Computed values

[LAK on r2SCAN geometries] amorphous oxide with a metal composition of In:Ga:Zn = 2:1:3, O atom (bonded to 2 In and 1 Ga; 2.42 Å from the defect) at an O vacancy holding two H (charge +2; as one H on metal and a hydroxyl; the missing O was bonded to 1 In and 3 Zn; nearest metals Zn at 1.7 Å, Zn at 2.2 Å, Zn at 2.2 Å, In at 2.5 Å and Zn at 3.0 Å) (remark: such values missed their lab check; a learned potential made the glass): ¹⁷O quadrupolar coupling constant C_Q = 4.60 MHz
[DFT-r2SCAN] amorphous InGaZnO4 of low density (5.24 g/cm³), O atom (bonded to 2 In, 1 Ga and 1 Zn; to 1 In, 1 Ga and 1 Zn without the defect; 2.84 Å from the defect) at interstitial H (charge -1; as H on metal; nearest metals In at 1.7 Å, Ga at 3.1 Å, Ga at 3.5 Å, Zn at 3.7 Å and Ga at 3.7 Å) (remark: such values missed their lab check; a learned potential made the glass; usually not the lowest form at this charge): ¹⁷O quadrupolar coupling constant C_Q = -2.81 MHz, EFG asymmetry parameter η = 0.71
[HSE06 on r2SCAN geometries] amorphous Ga-Zn-O with Ga:Zn = 1:5, O atom (bonded to 1 Ga and 3 Zn; 3.81 Å from the defect) at interstitial H (charge -1; as a hydroxyl; nearest metals Zn at 2.3 Å, Zn at 2.4 Å, Ga at 2.5 Å, Zn at 2.5 Å and Zn at 2.6 Å) (remark: such values missed their lab check; a learned potential made the glass; it may ionize in a larger cell; metals trap two of the electrons, and in HSE06 such forms are almost never as stable as charge +1; includes a lasting rearrangement of the glass): ¹⁷O quadrupolar coupling constant C_Q = -2.85 MHz
[HSE06 on r2SCAN geometries] amorphous In-Ga-O with In:Ga = 3:1, O atom (bonded to 2 In and 1 Ga; 3.28 Å from the defect) at an O vacancy holding one H (charge +1; as H on metal; the missing O was bonded to 1 In and 2 Ga; nearest metals Ga at 2.1 Å, In at 2.3 Å, Ga at 2.7 Å, Ga at 3.3 Å and In at 3.5 Å) (remark: such values missed their lab check; a learned potential made the glass): ¹⁷O quadrupolar coupling constant C_Q = 6.46 MHz
[HSE06 on r2SCAN geometries] amorphous In-Ga-Zn oxide (In:Ga:Zn = 3:1:1), O atom (bonded to 3 In and 1 Zn; 3.14 Å from the defect) at an O vacancy (charge 0; the missing O was bonded to 2 In and 2 Zn; nearest metals In at 1.8 Å, Zn at 2.0 Å, Zn at 2.1 Å, In at 2.4 Å and Zn at 3.2 Å) (remark: such values missed their lab check; a learned potential made the glass): ¹⁷O quadrupolar coupling constant C_Q = 3.22 MHz
[DFT-r2SCAN] amorphous In-Ga-O with In:Ga = 1:2, O atom (bonded to 2 In and 1 Ga; 2.65 Å from the defect) at an O vacancy holding one H (charge -1; as H on metal; the missing O was bonded to 4 In; nearest metals In at 2.0 Å, In at 2.1 Å, In at 2.2 Å, In at 2.8 Å and Ga at 3.3 Å) (remark: such values missed their lab check; a learned potential made the glass; metals trap two of the electrons, and in HSE06 such forms are almost never as stable as charge +1): ¹⁷O quadrupolar coupling constant C_Q = 4.81 MHz, EFG asymmetry parameter η = 0.47
[HSE06 on r2SCAN geometries] amorphous Ga-Zn oxide (Ga:Zn = 2:1), O atom (bonded to 3 Ga at 1.85 to 1.95 Å), defect-free, quenched sample 1 (remark: such values missed their lab check; a learned potential made the glass): ¹⁷O quadrupolar coupling constant C_Q = 6.60 MHz
[LAK on r2SCAN geometries] amorphous In-Zn-O with In:Zn = 5:1, O atom (bonded to 3 In; 3.15 Å from the defect) at an O vacancy (charge 0; the missing O was bonded to 4 In; nearest metals In at 2.1 Å, In at 2.2 Å, In at 2.6 Å, In at 2.7 Å and Zn at 3.3 Å) (remark: such values missed their lab check; a learned potential made the glass; the structure isn't a minimum in HSE06): ¹⁷O quadrupolar coupling constant C_Q = 5.81 MHz